PbSiGe2 in P-4m2, No. 115, neutral interstitial F (F_i), 32 atoms/cell | PBEsol | DOS within ~0.4 eV of EF 0.183 states/eV per atom
CoNi2Fe3 in P3m1, No. 156, Pt substituting for Ni (PtNi) (next to 2 Co, 9 Fe and 3 Ni), dopant: Pt, 25% | TPSS | DOS within ~0.4 eV of EF 0.759 states/eV per atom | spin polarization near the Fermi level -58.53 % | M_tot per cell 22.26 μB | maximum atom-resolved spin moment 2.862 μB
AlB2-type zirconium diboride in P6/mmm, No. 191, neutral missing B atom (VB), 24 atoms/cell | r2SCAN | DOS within ~0.4 eV of EF 0.250 states/eV per atom
TiNb2MoSi8 in C222, Bi substituting for Si (next to 1 Mo, 2 Nb, 9 Si and 2 Ti), 12.5% Bi | PBEsol | DOS within ~0.4 eV of EF 0.405 states/eV per atom
TiGeSi2C2Sn2 in P3m1, No. 156 | r2SCAN | DOS within ~0.4 eV of EF 0.296 states/eV per atom | spin polarization near the Fermi level 33.88 % | maximum atom-resolved spin moment 1.296 μB
V2SnMoO8 in Immm | PBEsol | DOS within ~0.4 eV of EF 0.478 states/eV per atom | spin polarization near the Fermi level 79.20 % | maximum atom-resolved spin moment 1.314 μB | ΔE_mix vs. Immm V3MoO8 and Immm Sn3MoO8 45.91 meV/atom
AuCu2AsSe3S in Cm, No. 8 | PBE | DOS within ~0.4 eV of EF 0.536 states/eV per atom | ΔE_mix vs. P-42m AuCu2AsS4 and P-42m AuCu2AsSe4 1.120 meV/atom
VWMo2Si8 in I-4m2 | r2SCAN | DOS within ~0.4 eV of EF 0.244 states/eV per atom
Ag5Pb2O6 in P-31m, No. 162, Ga substituting for Pb (GaPb), 1/4 substitution | r2SCAN | DOS within ~0.4 eV of EF 0.062 states/eV per atom
HfZrN2 in P4/mmm, No. 123, with +1% equibiaxial strain applied parallel to (001) | PBE | DOS within ~0.4 eV of EF 0.309 states/eV per atom
Ti2CoAl3 in P4mm, No. 99, Zn substituting for Al (ZnAl) (next to 8 Al, 1 Co and 4 Ti), dopant: Zn, 8.33% | PBEsol | DOS within ~0.4 eV of EF 0.762 states/eV per atom | spin polarization near the Fermi level -0.81 % | M_tot per cell 1.028 μB | maximum atom-resolved spin moment 0.354 μB
ullmannite nickel antimony sulfide, Pb substituting for Sb (PbSb), dopant: Pb, 25% | PBEsol | DOS within ~0.4 eV of EF 0.464 states/eV per atom
CuPt-ordered InGaSb2 in R3m, No. 160, Sn substituting for In (SnIn), dopant: Sn, 25% | LDA | DOS within ~0.4 eV of EF 0.178 states/eV per atom
Ge3Si2C in Cm, No. 8, Ga substituting for Ge (GaGe) (next to 1 C), 1/18 substitution | PBE | DOS within ~0.4 eV of EF 0.100 states/eV per atom
B1 niobium monocarbide, Cl substituting for C (ClC), dopant: Cl, 6.25% | LAK | DOS within ~0.4 eV of EF 0.319 states/eV per atom
WSiC2 in R3m, No. 160 | r2SCAN | DOS within ~0.4 eV of EF 0.373 states/eV per atom
MoGeSi in Pmn21, neutral Ge vacancy (8-fold site), 24-atom cell | r2SCAN | DOS within ~0.4 eV of EF 0.344 states/eV per atom
ThBiSe in P4/nmm | r2SCAN | DOS within ~0.4 eV of EF 0.643 states/eV per atom
MgYAg in P31m, neutral Y vacancy, 27-atom cell | r2SCAN+D3(BJ)-ATM | DOS within ~0.4 eV of EF 0.784 states/eV per atom
Ti2TaNbSi8 in Pm, No. 6 | r2SCAN | DOS within ~0.4 eV of EF 0.374 states/eV per atom | ΔE_mix vs. P21/m TiNbSi4 and P21/m TiTaSi4 -0.459 meV/atom
Ge3Si3C2 in R3m, No. 160, neutral Si-on-Ge antisite (SiGe) (next to 4 Si), 32 atoms/cell | GFN1-xTB (tight binding) | DOS within ~0.4 eV of EF 0.184 states/eV per atom
B6N3AsP2 in Cm, No. 8, Sn substituting for P (SnP) (site 2 of 2), 1/4 substitution | optB88-vdW | DOS within ~0.4 eV of EF 0.043 states/eV per atom
RuNi in R-3m, Pt substituting for Ni, 1 in 16 | PBE | DOS within ~0.4 eV of EF 1.478 states/eV per atom
Zr8Nb4CN11 in P-3m1, No. 164 | r2SCAN | DOS within ~0.4 eV of EF 0.342 states/eV per atom
fcc gold, Ag substitutional (AgAu), 1/27 substitution | PBE (remark: doubtful) | DOS within ~0.4 eV of EF 0.346 states/eV per atom
hexagonal silver(I) oxide in P-3m1, No. 164 | r2SCAN+D3(BJ) | DOS within ~0.4 eV of EF 0.532 states/eV per atom
FePd (iron palladium) in R-3m, No. 166, Ni substituting for Fe (NiFe), 1/16 substitution | PBEsol | DOS within ~0.4 eV of EF 0.939 states/eV per atom | spin polarization near the Fermi level -60.92 % | M_tot per cell 48.27 μB | maximum atom-resolved spin moment 2.880 μB
Al3Cu in Pm-3m, No. 221 | PBE | DOS within ~0.4 eV of EF 0.358 states/eV per atom
SnGe2 in P3m1, No. 156 | PBE+D3(BJ) | DOS within ~0.4 eV of EF 0.088 states/eV per atom
BaSr2Ca15 in C2/m, No. 12 | PBE | DOS within ~0.4 eV of EF 1.242 states/eV per atom | ΔE_mix vs. C2/m SrCa5 and C2/m BaCa5 -0.005 meV/atom
WMo7N8 in Cm, No. 8, neutral missing Mo atom (VMo) (site 4 of 5), 32 atoms/cell | LDA | DOS within ~0.4 eV of EF 0.430 states/eV per atom
Si2CGe in P3m1, No. 156 | LDA | DOS within ~0.4 eV of EF 0.222 states/eV per atom